## Hf2IrRh (Fm-3m, No. 225)
rMS-RPBEl results
formation energy: -0.9 eV per atom

## NbZr2SiC4 (P3m1, No. 156)
r2SCAN+D3(BJ) results
formation energy: -0.2 eV per atom

## Al5Ga (C2)
r2SCAN+SOC results
formation energy: 0.2 eV per atom

## Sr2PtO4 (Cmmm, No. 65)
MACE-MPA-0 (machine-learned potential) results
formation energy: -2.0 eV per atom

## LuCuO2 (P6_3/mmc, No. 194)
r2SCAN results
formation energy: -2.6 eV per atom

## InGa3Sb2As2 (P3m1)
PET-OMat-S (machine-learned potential) results
formation energy: -0.2 eV per atom

## SrCo2O3 (Cmmm, No. 65)
r2SCAN results
formation energy: -1.6 eV per atom

## AuAlO2 (Pna2_1, No. 33)
LDA results
remark: doubtful: it includes the strain energy of another functional's geometry
formation energy: -1.9 eV per atom

## Rb2NaZnF6 (Fm-3m)
HSE06 results
formation energy: -2.4 eV per atom

## NaAlS2 (R-3m, No. 166)
vdW-DF2 results
formation energy: -1.2 eV per atom

## HfNi4Au (F-43m, No. 216)
HSE06 results
formation energy: -0.4 eV per atom

## LaY2NO2 (P-3m1)
LDA results
formation energy: -3.0 eV per atom

## AgV4GaC2 (P-6m2)
r2SCAN+SOC results
formation energy: -0.5 eV per atom

## ordered Mg0.2Cd0.8Se (I-4m2, No. 119)
optB86b-vdW results
formation energy: -0.7 eV per atom

## TaTi2Mo3 (P4/mmm, No. 123)
LDA+SOC results
remark: doubtful: it includes the strain energy of another functional's geometry
formation energy: -0.1 eV per atom

## InBSb2 (P-4m2)
PBEsol results
formation energy: 0.4 eV per atom

## BaLaSi2Ge2 (P-3m1, No. 164)
PET-OMat-S (machine-learned potential) results
formation energy: -0.5 eV per atom

## ordered Ca2MgSb1.5As0.5 (Cm, No. 8)
PBEsol results
formation energy: -0.9 eV per atom

## ordered ZnSe0.5Te0.5 (R-3m, No. 166)
r2SCAN+SOC results
remark: doubtful: it includes the strain energy of another functional's geometry
formation energy: -0.4 eV per atom

## Mg7ZnO8 (Cmmm)
WC results
remark: doubtful: it includes the strain energy of another functional's geometry
formation energy: -2.8 eV per atom

## Hf4ZnSnN2 (P-6m2, No. 187)
PBEsol results
formation energy: -1.1 eV per atom

## ordered GaP0.25As0.25Sb0.5 (P3m1, No. 156)
PBEsol results
formation energy: -0.2 eV per atom

## GaB4P4Sb (Imm2, No. 44)
PET-MAD-S 1.6 (machine-learned potential) results
formation energy: -0.2 eV per atom

## VGaRu2 (P4/mmm, No. 123)
r2SCAN-L results
formation energy: -0.4 eV per atom